First-principles data

compound & symmetry & case & theory & remark & result \\
\hline
unsupported (010) thin film of brookite-phase TiO$_2$ with 5 cation layers & - & orientation given in the axes of a 9.2 × 5.4 × 5.1 Å cell, both faces clean & one-shot HSE06 on r2SCAN+rVV10 orbitals and geometries & this method missed its lab check; the k-mesh can miss a band edge & ionisation energy I from bulk E$_v$ (mean of top and bottom faces) 8.11 eV \\
α-cristobalite SiO2(101) with 2.4 OSiMe3 and 2.4 OH per nm² & - & surface O atom (bonded to H and Si; 3.3 Å below the surface's top heavy atom; one of 4 alike) & r2SCAN+rVV10 & one of several forms of this termination & d(O–H) 0.96 Å; d(O–Si) 1.62 Å \\
1H-MoSe$_2$ monolayer, free-standing, with one top-side Se point vacancy and one Bi atom & - & - & rev-vdW-DF2 on r2SCAN+rVV10 geometries & the same calculation in r2SCAN+rVV10 missed its lab check & binding energy at the most stable site, relative to the free atom (positive = bound) 3.29 eV; energy at the most stable site relative to an adatom on the pristine sheet -2.89 eV \\
reaction Ir(CH$_2$CHCH$_2$)* + H* → Ir* + CH$_3$CHCH$_2$* on Al/Ir-terminated IrAl(110) & - & - & r2SCAN+rVV10//rev-vdW-DF2 & the same calculation in rev-vdW-DF2 missed its lab check; a much lower path may exist & E$_{act}$ vs. separately adsorbed reactants 1.44 eV \\
atomic C adsorbed on Ru(0001) precovered with 3.9 N per nm² & - & 1.02 nm² cell & RPBE//rev-vdW-DF2 & the same calculation in rev-vdW-DF2 missed its lab check on clean surfaces; the layer rearranges into a higher form than its reference, and a lower one may exist; the search may have missed a lower arrangement of the layer & ΔE$_{form}$ (ref. CH$_4$(g) and H$_2$(g)) 2.33 eV; adsorption energy difference from the bare surface (positive if weaker) 0.87 eV \\
SiO$_2$ on the polar planes of SiC (4H polytype) & - & interstitial C (charge +2; 1.4 Å into the amorphous SiO2 from the interface at the Si face (0001) of 4H-SiC; nearest its centre are C at 0.0 Å, H at 1.1 Å and O at 1.2 Å) in a stack & PBEsol on HSE06 geometries & atoms' shifts narrowly missed their lab check; one small model of the interface; a bond of the stack has broken & initial-state O 1s core-level shift (CLS) in binding energy due to the defect for a single atom at 3.5 Å from its centre (lower in value of 2 inequivalent sites there) 0.88 eV; initial-state O 1s BE shift due to the defect for the atom with the higher of 2 distinct values 3.5 Å from its center 1.14 eV; defect-induced initial-state C 1s core-level shift for one atom 3.6 Å from the defect center 1.03 eV \\
non-crystalline InGaZnO$_4$ & - & O atom (bonded to 1 In, 2 Ga and 1 Zn; 3.48 Å from the defect) at interstitial H (charge +1; as a hydroxyl; nearest metals Zn at 2.5 Å, In at 2.6 Å, Ga at 3.0 Å, In at 3.0 Å and In at 3.2 Å) & r²SCAN & not checked against measurements; a learned potential made the glass; includes a lasting rearrangement of the glass; without the cell's charged background, about 0.2 eV higher per unit of positive charge; with the core hole its sign may differ & O 1s BE shift (initial state only) vs. mean O BE of the defect-free film 0.49 eV; initial-state O 1s core-level binding energy shift relative to the same atom in the defect-free structure 0.09 eV \\
calcium- and silicon-codoped wurtzite GaN, with 4.17% and 4.17% of cation sites occupied, respectively & - & zero external stress, random alloy modelled by one Ga$_{44}$Ca$_2$Si$_2$N$_{48}$ SQS & GGA-PBEsol & not checked against measurements & piezoelectrically stiffened longitudinal sound velocity along the c axis 7.87 km s⁻¹ \\
baddeleyite-type HfO$_2$ & - & C$_{O}$ center, charge +1, spin 1/2, on the O site with 3 Hf at a mean 2.08 Å, about C1 symmetry, nucleus: O with 1 C at 1.46 Å and 3 Hf at 2.20 to 2.22 Å, 1.46 Å from the atom with the most spin & r2SCAN on HSE06 geometries & in a test radical the isotropic part was over 25% off the all-electron value & ¹⁷O Fermi contact term -21.2 MHz; anisotropic ¹⁷O hyperfine coupling constant b (A∥ = a + 2b) -10.7 MHz \\
unsupported (001) nanosheet comprising 6 cationic layers of orthorhombic Pca21-HfO$_2$ & - & polar axis c, 1×2 cell, with 2 × (OH⁻ added on the positive face and H⁺ added on the negative face), doped with 1 Si for Hf per 52 Å² cell, dopants in the middle layers & r2SCAN+rVV10 & not checked against measurements; sensitive to the arrangement of H; the k-mesh can miss a band edge & IE (positive polar face) 7.01 eV; ionisation energy at the polarisation's negative face 4.90 eV; EA of the positively polarized surface 3.85 eV; E$_{ea}$ (negatively polarised face) 1.74 eV; computed bandgap energy (counting any surface states) 3.16 eV \\
Bi$_2$Ge$_3$Te$_6$ & R3m, No. 160 & cell and coordinates from the r²SCAN meta-GGA & r2SCAN + spin-orbit coupling + Boltzmann transport with a constant mean free path & not checked against measurements; without dispersion, so weakly bound layers or chains may lie too far apart; its Fermi surface is small, so slight doping could change this greatly; it has a gap, or nearly one, in some functional, so may be no metal & transverse orbital magnetoresistance Δρ/ρ at Bλ = 100 T nm (averaged over three axes) 9.2 %; transverse orbital magnetoresistance Δρ/ρ at Bλ = 1000 T nm (averaged over three axes) 220 %; longitudinal Lorentz-force magnetoresistance Δρ/ρ$_0$ (three-axis mean, B × mean free path = 100 T nm) 3.3 %; longitudinal Lorentz-force magnetoresistance Δρ/ρ$_0$ (three-axis mean, B × mean free path = 1000 T nm) 37 % \\
isolated system of one neutral hafnium atom and one neutral tantalum atom & - & ΔE = E$_{pair}$ − ΣE_atom, lowest electronic state identified & scalar-relativistic Hartree-Fock & not checked against measurements & pair interaction energy at an interatomic distance of 0.9 Å 437.3 eV; pair interaction energy at an interatomic distance of 1 Å 261.1 eV \\
Si-terminated CaF2-type CoSi$_2$(111) with a single Al atom adsorbed per surface supercell & - & surface termination: first layer 0.77 Å above second layer ((Co)), surface unit cell area 147 Å² & LAK + Boltzmann transport & the same calculation in r2SCAN missed its lab check on pure metals & degree of diffuse electron scattering, 1 - p (0 when purely specular) 0.379; resistivity increase due to surface scattering times film thickness, per surface, for thick films 7.23 μΩ cm nm; diffuse scattering cross-section per defect, σ$_{diff}$ 12.0 Å²; resistivity-thickness product increment from surface defects, per unit areal density (1 nm⁻²), referenced to the clean surface 2.28 μΩ cm nm \\
Os & P6$_3$/mmc, No. 194 & unsupported 0.65-nm-thick nanosheet with (0001) faces, made, 3 monolayers & PBEsol on rescaled r2SCAN geometries & this method missed its lab check on elements' work functions & work function Φ 5.33 eV \\
oxidative addition RhH(CO)$_3$(g) + H$_2$O(g) → RhH$_2$(OH)(CO)$_3$(g) & - & - & ωB97X-D3(BJ) & - & Hirshfeld charge q_Rh in reactant 1 0.07 e; reacting O-H bond distance in reactant 2 0.96 Å; Mayer bond order (MBO) of the reactive O–H bond in the second reactant 1.00; q$_{Hirshfeld}$(O) in reactant 2 -0.33 e \\
Bi on Se's site in free-standing monolayer SnSe (puckered) & - & - & r2SCAN+rVV10 & an unsure charge correction; such values missed their lab check & E(+/2+) - E$_{VBM}$ -0.20 eV; E$_{CBM}$ - E(+/2+) 1.59 eV; vacuum-aligned ε(+2/+1) -4.85 eV \\